Computed values

Within r²SCAN, Cs2PdSe2 (Pbam) is found to have a hole effective mass m_h* harmonically averaged over directions of 0.989 m0, a Voigt–Reuss–Hill shear modulus of 11.19 GPa, an aggregate Young's modulus Y (VRH) of 29.59 GPa, a Poisson's ratio (Voigt–Reuss–Hill average) of 0.323, an aggregate compressional wave velocity V_P of 2.823 km s⁻¹ and a transverse acoustic velocity v_T in polycrystalline form of 1.445 km s⁻¹. BeNaAgSiSe4 (I-4) was studied in HSE, where its hole effective mass m_h* harmonically averaged over directions equals 1.200 m0. SnPt2Se6 (P-31m) was studied in r2SCAN+D3(BJ), where its hole effective mass m_h* harmonically averaged over directions equals 0.557 m0, its Voigt–Reuss–Hill shear modulus equals 17.64 GPa, its aggregate Young's modulus Y (VRH) equals 45.34 GPa, its c11 equals 137.3 GPa, its c12 equals 37.85 GPa and its c13 equals 15.14 GPa. Within DFT-LDA, NaLiH2Se2 (Pnn2) (remark: doubtful) is found to have a hole effective mass m_h* harmonically averaged over directions of 0.890 m0. Na2MgZrSe4 (P2/m) was studied in GGA-PBEsol, where its hole effective mass m_h* harmonically averaged over directions equals 0.397 m0, its Voigt–Reuss–Hill shear modulus equals 26.35 GPa, its aggregate Young's modulus Y (VRH) equals 65.97 GPa, its Poisson's ratio (Voigt–Reuss–Hill average) equals 0.252, its aggregate compressional wave velocity V_P equals 4.262 km s⁻¹ and its transverse acoustic velocity v_T in polycrystalline form equals 2.455 km s⁻¹. InAl2P2Sb (I-4m2) was studied in mBEEF, where its hole effective mass m_h* harmonically averaged over directions equals 0.257 m0. CoS2Cl2 (C2/m) was studied in r2SCAN+rVV10, where its hole effective mass m_h* harmonically averaged over directions equals 1.017 m0. Mg2AgGaSe3S (Cm) was studied in GGA-PBEsol, where its hole effective mass m_h* harmonically averaged over directions equals 0.478 m0, its highest Gamma-point phonon wavenumber of the calculated cell equals 336.2 cm^-1, its median optical transition energy equals 5.417 eV and its Mg2AgGaS4–Mg2AgGaSe4 mixing energy (I-42m endmembers as reference) equals 2.887 meV/atom.